| Formula | Space group | System | Theory | Remark | Result | experimental value |
|---|---|---|---|---|---|---|
| In₂Ga₂As₃Sb | P3m1 | +1% (0001) biaxial strain | GGA-PBEsol | - | strain energy 1.927 meV/atom; average in-plane stress (tensile positive) 1.122 GPa | - |
| Sc₃BC₃ | P4/mmm | - | HISS | - | atomic volume 12.3 Å³/atom | - |
| Sr2K3TlO4 | Cm | - | HSE06+D3(BJ) | - | E_form -1.80 eV atom⁻¹ | - |
| Ga₂Al₃As₂Sb₃ | R3m | pressurized to 1.5 GPa | AM05 | - | atomic volume 25.9 Å³/atom | - |
| Rb2CaI3Cl | Immm | - | HSE06 hybrid DFT | - | theoretical E_gap 4.88 eV | - |
| MgCdSSe | R3m | - | HSE06 hybrid DFT | - | theoretical E_gap 2.33 eV | - |
| ZrRu₂Si | Fm3̄m | [001] axis strained by -3%, remaining dimensions unchanged | r2SCAN meta-GGA | - | theoretical minimum direct energy gap 0.311 eV | - |
| Ta2Co3Cu | R-3m | +4.5% shear strain between [0001] and [1-100] | GGA-PBEsol | - | DOS near EF (about ±0.2 eV) 1.050 states/eV per atom; strain energy 8.223 meV/atom; stress in shear 4.817 GPa | - |
| W₂SnSe₅Te | Cm | - | HISS | - | theoretical E_gap 0.70 eV | - |
| Sc₂NbZn | P4/mmm | (100) biaxial strain, ε∥ = -3.6%, ε⊥ = 0 | PBEsol+SOC | - | theoretical E_gap 0.00 eV | - |
| ordered Mo₂Si₀.₂₅Ge₀.₇₅ | P422 | - | DFT-LDA | - | DOS near EF (about ±0.4 eV) 0.822 states/eV per atom | - |
| TiPt₂ | Immm | - | HSEsol | - | atomic volume 14.8 Å³/atom | - |
| Ca₂SeF₂ | Fmmm | - | r2SCAN+SOC | - | atomic volume 17.5 Å³/atom | - |
| Cu₂PtIn | I4/mmm | - | PET-MAD-S 1.6 (machine-learned potential) | - | E_form -0.22 eV atom⁻¹ | - |
| Hg5Zn2S7 | I-4m2 | - | HSE06 hybrid DFT | - | theoretical minimum direct energy gap 0.966 eV | - |
| Cd3Hg2STe4 | R3m | - | Stillinger-Weber (force field) | - | bulk modulus B 46 GPa | - |
| SrGeP₂ | I4̄2d | - | GGA-PBEsol | - | atomic volume 23.5 Å³/atom | - |
| GaAl₅P₅As | Cm | +1% (001) biaxial strain | r2SCAN+D3(BJ) | - | theoretical minimum direct energy gap 2.166 eV | - |
| AgBC4N4 | P-43m | - | r2SCAN meta-GGA | without LO-TO splitting | maximum zone-center phonon frequency (no LO-TO splitting) 2321 cm^-1 | - |
| Heusler MnCo2Si | Fm-3m | +1% biaxial strain in the (001) plane | GGA-PBEsol | without LO-TO splitting | maximum zone-center phonon frequency (no LO-TO splitting) 322 cm^-1 | - |
| Zr₄AuAg | P4/mmm | - | DFT-LDA | - | DOS near EF (about ±0.2 eV) 0.617 states/eV per atom | - |
| MgGa₂GeN₄ | Pm | - | GGA-PBEsol | - | εs 10.2 | - |
| γ-TeO₂ | P2₁2₁2₁ | strained +4.5% in shear between [010] and [001] | HSE06 hybrid DFT | - | theoretical E_gap 4.24 eV | unstrained TeO2 (α, P41212): optical gap 3.75 eV |
| CsRbH₂I₄ | I422 | - | DFT-LDA | - | E_form -1.10 eV atom⁻¹ | - |
| YHOSe | P2₁/m | -1.5% (001) biaxial strain | r2SCAN meta-GGA | without LO-TO splitting | maximum zone-center phonon frequency (no LO-TO splitting) 3646 cm^-1 | - |
| Ti₃Ru₂CoAl₃ | P6̄2m | - | HSE06 hybrid DFT | - | lowest zone-center optical phonon frequency (negative if imaginary) 126.0 cm^-1 | - |
| La₂Ag₃Al | Cm | - | PET-OMat-S (machine-learned potential) | without LO-TO splitting | maximum zone-center phonon frequency (no LO-TO splitting) 236 cm^-1 | - |
| HfZrVN₃ | P6₃mc | - | HSE06 hybrid DFT | doubtful: it includes the strain energy of another functional's geometry | E_form -1.42 eV atom⁻¹ | - |
| Mg3ZnO4 | Pm-3m | at 10 GPa | GGA-PBEsol | - | lowest zone-center optical phonon frequency (negative if imaginary) 190.9 cm^-1; directionally averaged lattice thermal conductivity κL at 300 K 37.03 W m-1 K-1; average κL at 300 K (isotopically pure) 39.40 W m-1 K-1 | - |
| MoAu₂Cu | P4/mmm | - | GGA-PBEsol | - | bulk modulus B 203 GPa | - |
| ScSbO₄ | Cmmm | - | GGA-PBEsol | - | lowest zone-center optical phonon frequency (negative if imaginary) 114.4 cm^-1; one-third of the trace of the high-frequency dielectric tensor 4.556; directionally averaged long-wavelength refractive index 2.135 | - |
| ZrTa₂N | P4/nmm | - | DFT-LDA | doubtful: it includes the strain energy of another functional's geometry | E_form -1.04 eV atom⁻¹ | - |